First-principles data

At the DFT-r2SCAN level, the (21-31) LuNi3Cu2 surface (R3m) (non-spin-polarized) shows an E_surf of 2.1 J/m^2.
According to r²SCAN+rVV10, Sr3Mg5Se8 (R-3m) has a compression modulus of 58 GPa.
According to DFT-r2SCAN, CeAl4 (Imma) has a total magnetic moment per atom of 0.0 Bohr magnetons per atom.
At the r²SCAN+U level, K2Cu4O(SO4)4 (P-421c) shows a mass density of 2.86 g/cm3 and an energy relative to competing phases of 23 meV atom⁻¹.
According to DFT-r2SCAN, GdMg11FeSi11O36 (Pm) has a mass density of 4.48 g/cm3, an energy relative to competing phases of 278 meV atom⁻¹ and a cohesive energy (E_coh) of 5.79 eV/atom.
According to DFT-r2SCAN, LaAg4Sc3S8 (P3m1) has a total magnetic moment per atom of 0.0 Bohr magnetons per atom.
At the DFT-r2SCAN level, Bi2Ni9S8 (P4/mmm) shows a max. atomic moment of 0.39 μB, a saturation magnetic polarisation Js of 0.00 T, an absolute value of the spin polarization at EF of 0.00 % and a min(E_non-FM) − EFM of -5 meV per magnetic atom.
According to r²SCAN+D4, Sc2Te3 (R-3m) (element: Te) has an energy to create one tellurium vacancy on a crystal facet of 3.33 eV.
According to r²SCAN+rVV10, InSb2Se (P-1) has a formation energy from the elements of -0.3 eV/atom.
At the DFT-HSE06 level, RbSr2GdSn12O16 (P3) shows a computed direct gap Eg^dir of 2.42 eV.
At the DFT-r2SCAN level, Cd3Ga2S6 (Fdd2) shows a formation energy from the elements of -0.8 eV/atom.
According to DFT-r2SCAN, Rb3AlO3 (P21/c) has a formation energy from the elements of -2.1 eV/atom.
At the DFT-r2SCAN level, WPt3 (C2/m) shows a cell volume per atom of 15 Å³/atom.
At the DFT-r2SCAN level, the (02-21) surface of Cs6Pt5 (R-3) shows an E_surf of 0.3 J/m^2.
At the DFT-r2SCAN level, the (210) surface of Zr2Ru3OsSi2 (Pn-3m) (remark: may be polar) shows an E_surf of 2.5 J/m^2.
At the DFT-r2SCAN level, Hf2Ta4Rh5Ir2Sb7 (P1) shows a formation energy from the elements of -0.7 eV/atom.